{"formula": "AlWNb2", "sg": "P4/mmm", "xc": "PBEsol", "N(E) within ~0.2 eV of EF [states/eV per atom]": 0.737, "average vF [10⁵ m/s]": 3.282, "Hill shear modulus [GPa]": 77.35, "Young's modulus (Voigt–Reuss–Hill average) [GPa]": 204.6, "C11 [GPa]": 271.8, "C12 [GPa]": 165.5}
{"formula": "In2Ag2Cu4Ni", "sg": "C2/m", "xc": "r2SCAN", "N(E) within ~0.2 eV of EF [states/eV per atom]": 0.349}
{"formula": "Lu3ScGe4", "sg": "Cm", "case": "-2% biaxial strain in the (010) plane", "xc": "PBEsol", "remark": "doubtful: the average over energy may be far from the value at the Fermi level itself, and can even change the other way", "N(E) within ~0.2 eV of EF [states/eV per atom]": 0.463}
{"formula": "CuAlCo5", "sg": "I4mm", "case": "-0.8% biaxial strain in the (001) plane", "xc": "r2SCAN", "N(E) within ~0.2 eV of EF [states/eV per atom]": 0.612, "spin polarisation near the Fermi level [%]": -55.19, "maximum site-projected spin moment [Bohr magnetons]": 1.897}
{"formula": "CuNi2Ca2", "sg": "Immm", "xc": "r2SCAN", "N(E) within ~0.2 eV of EF [states/eV per atom]": 0.477, "Hill shear modulus [GPa]": 32.47, "Young's modulus (Voigt–Reuss–Hill average) [GPa]": 84.26, "isotropic Poisson ratio (VRH)": 0.297, "longitudinal acoustic velocity (polycrystalline average) [km s⁻¹]": 4.865, "polycrystalline shear wave velocity [km s⁻¹]": 2.612}
{"formula": "MoP2", "sg": "Cmc2_1", "xc": "PBEsol", "N(E) within ~0.2 eV of EF [states/eV per atom]": 0.166, "Hill shear modulus [GPa]": 135.9, "Young's modulus (Voigt–Reuss–Hill average) [GPa]": 329.5, "relative total energy (C2/m phase taken as zero) [meV atom⁻¹]": -17.77, "isotropic Poisson ratio (VRH)": 0.212, "longitudinal acoustic velocity (polycrystalline average) [km s⁻¹]": 7.818}
{"formula": "Nb7Si", "sg": "I4/mmm", "xc": "PBEsol", "N(E) within ~0.2 eV of EF [states/eV per atom]": 1.056}
{"formula": "Mg2Ge3", "sg": "C2/m", "xc": "LDA", "N(E) within ~0.2 eV of EF [states/eV per atom]": 0.440}